Simulation summary

vdW-DF-cx predicts that Re1 Se4 V1 in No. 164 (at a pressure of 0.5 GPa) has a N(E) within ~0.4 eV of E_F of 0.667 states/eV per atom, a spin polarization near E_F of -8.73 % and a largest local magnetic moment (spin contribution) of 0.825 Bohr magnetons.